DFT results

## ScTiB4 in #191, temperature: 1600
PET-MAD, by classical dynamics results
average linear CTE (300–1600 K, MD with a universal MLIP): 10.3 ppm/K

## TaNi6In in #194
r²SCAN+rVV10 results
volume: 12.1 Å^3/atom

## icosahedral boron arsenide (B6As), temperature: 300
HSE06 results
BTE-calculated κ_latt in the direction of easiest heat flow at room temperature (DFT-HSE06): 163.17 W/(m K)
HSE06-BTE average κ_lat at room temperature with no isotope scattering: 165.58 W/(m K)
relative weight of the four-phonon channel in the scattering of phonons that carry heat, from HSE06-based Boltzmann transport at room temperature: 1.3 %
cutoff MFP giving half of the total lattice thermal conductivity at room temperature by the BTE with the HSE06 hybrid functional: 631.2 nm
lattice thermal conductivity along the a axis at room temperature from the Boltzmann transport equation with HSE06: 163.17 W/(m K)
HSE06-BTE κl ∥ b at room temperature: 163.17 W/(m K)
observed: thermal conductivity = 1.2 W/(cm K) (rhombohedral)

## Ru2FeSn in Fm-3m
r2SCAN results
calculated density: 10.58 g/cm³
formation energy with respect to competing phases: -41 meV atom⁻¹
E_coh per atom: 5.23 eV/atom
total density of states (TDOS) at EF: 0.47 per eV per atom

## SrTa2N4 in #63
HSE06 results
theoretical energy band gap: 1.15 eV

## Ba2Y2Zn8O13 in #1
r2SCAN results
r2SCAN phonon thermal conductivity in the a direction at room temperature from Boltzmann transport theory: 1.82 W/(m K)
κL along b at room temperature (r2SCAN, phonon BTE): 1.70 W/(m K)
c-axis phonon thermal conductivity κph at room temperature (Boltzmann transport equation, r²SCAN meta-GGA): 1.41 W/(m K)
r2SCAN BTE mean free path Λ50 at 50% thermal conductivity accumulation at room temperature: 30.6 nm
isotopically pure average lattice thermal conductivity at room temperature (r2SCAN, BTE): 1.64 W/(m K)
τ_4ph⁻¹/τ_tot⁻¹ for heat-carrying modes (r2SCAN-BTE, T = 300 K): 10.6 %

## BaSr2MgSi2O8 in #164
r²SCAN+rVV10 results
enthalpy of formation: -3.33 eV/atom

## Rh3CuZn4 in I4/mmm
r2SCAN results
r2SCAN square-wire resistivity ρ (w = 8 nm, T = 300 K, any SOC correction included): 16.8 μΩ cm
τ_Drude (300 K, r2SCAN, SOC-corrected where applicable): 32.0 fs
Ziman resistivity ρe-ph at T = 77 K (r²SCAN plus SOC correction, if any): 0.89 μΩ cm
ħω_p (r2SCAN, incl. any SOC correction): 5.44 eV
r2SCAN phonon-limited temperature coefficient of resistivity α at room temperature with any correction for spin-orbit coupling: 0.356 % per K
ρ_max/ρ_min over crystal directions: 1.40